First-principles data

Task: estimate the r2SCAN+rVV10 result for polar orthorhombic (Pca21) ZrO2 with Lu on 6.25% of the cation sites and compensating vacancies on 1.56% of the O sites ((111) film at -2% biaxial strain, one quasi-random Zr30Lu2O63 cell, uniform polarization reversal with oxygen crossing the cation planes, through Pbcm).
Answer: average anion displacement relative to the cations 0.694 Å and effective charge per anion over the polarization reversal path -2.00 e

Task: estimate the r2SCAN+rVV10 result for polar orthorhombic (Pca21) ZrO2 with Sr on 3.12% of the cation sites and Ta on 6.25% of the cation sites (stress-free, one quasi-random Zr29Ta2SrO64 cell, uniform polarization reversal through the tetragonal structure).
Answer: average anion displacement relative to the cations 0.576 Å and effective charge per anion over the polarization reversal path -1.97 e

Task: estimate the r2SCAN+rVV10 result for polar orthorhombic Hf0.25Zr0.75O2 with Ge substituting for 3.12% of the cations (cell relaxed to zero stress, single Zr24Hf7GeO64 SQS, all units switched together through Pbcm, oxygen penetrating the cation planes).
Answer: average anion displacement relative to the cations 0.738 Å and effective charge per anion over the polarization reversal path -2.04 e

Q: What does r2SCAN+rVV10 give for polar orthorhombic (Pca21) HfO2 with Er on 6.25% of the cation sites and compensating vacancies on 1.56% of the O sites ((001) film at 0% biaxial strain, one quasi-random Hf30Er2O63 cell, uniform polarization reversal with oxygen crossing the cation planes, through Pbcm)?
A: The average anion displacement relative to the cations is 0.702 Å and the effective charge per anion over the polarization reversal path is -2.03 e.